First-principles data

Calculations on ZrCa₆Se₈ (Fm3̄m) (under biaxial strain of +2.4% in the (111) plane, other dimensions fixed) with r²SCAN yield a total (electronic + ionic) dielectric constant of 13.5. With r²SCAN, we obtain for NaTlS (P3m1) a total (electronic + ionic) dielectric constant of 11.1. With PBEsol, we obtain for Zr₂HfO₆ (Cm) a total (electronic + ionic) dielectric constant of 22.6. Calculations on CdPbF6 (R-3) with PBEsol yield a total (electronic + ionic) dielectric constant of 7.0. With r²SCAN, we obtain for ThBaF₆ (Fm3̄m) a total (electronic + ionic) dielectric constant of 5.1. With r²SCAN, we obtain for NbCuO₃ (C2/m) (under biaxial strain of +3% in the (100) plane, other dimensions fixed) (remark: doubtful) a total (electronic + ionic) dielectric constant of 18.3. With SOGGA, we obtain for BiFrF₆ (R3̄) a total (electronic + ionic) dielectric constant of 5.8. Calculations on InBN₂ (P4̄m2) with PBEsol (remark: doubtful) yield a total (electronic + ionic) dielectric constant of 17.6. With r²SCAN, we obtain for GaAl₃Te₆ (P1) (remark: doubtful) a total (electronic + ionic) dielectric constant of 9.9. With PBEsol, we obtain for Ba2CaPbTe4 (P2/m) a total (electronic + ionic) dielectric constant of 17.7. Calculations on CsScS2O8 (P-3m1) (on the lattice of RbScS2O8) with PBEsol yield a total (electronic + ionic) dielectric constant of 7.0. Calculations on In₂CdSiO₆ (R3̄) with PBEsol yield a total (electronic + ionic) dielectric constant of 15.4.